Computed values

| compound | symmetry | case | method | remark | result |
|---|---|---|---|---|---|
| PdPtTe2 | P21/m | (010) surface, 8.0 Å film | rev-vdW-DF2 | - | WF 4.82 eV |
| Al4AsP3 | Pm-3m | - | GFN1-xTB (tight binding) | - | shear modulus (VRH average) 41.46 GPa; modulus of elasticity (Hill average) 107.8 GPa; highest Γ-point phonon frequency of the simulation cell 293.6 cm-1; excess enthalpy over a mechanical mixture of Fm-3m AlAs and Fm-3m AlP -31.75 meV/atom; Poisson's ratio (Voigt–Reuss–Hill average) 0.300; longitudinal sound speed in the polycrystalline material 6.551 km s⁻¹ |
| ordered YTa0.5Nb0.5O4 | C2 | - | SevenNet-l3i5 (machine-learned potential) | - | v_t (polycrystal) 3.074 km s⁻¹; Θ_D (elastic) 438.6 K |
| Pd6SeTe5 | R32 | - | PBE | doubtful: it includes the strain energy of another functional's geometry | E_f -0.24 eV/atom |